Calculated properties

Mg at the coincidence interface of Ru(0001) with Ta-terminated WC-type TaN(0001), one solute atom per 1.01 nm², matched at 16:13 surface cells, rotated by 13.9°, TaN strained by 2.2% and 2.2% / r²SCAN (remark: not checked against measurements; an idealized interface, with no sites tried inside the TaN; the host has moments that may be an artifact; the conductor would break within itself first) / free-surface segregation energy of a substitutional solute in ruthenium, segregated to the Ru fracture surface (negative if bound): -1.75 eV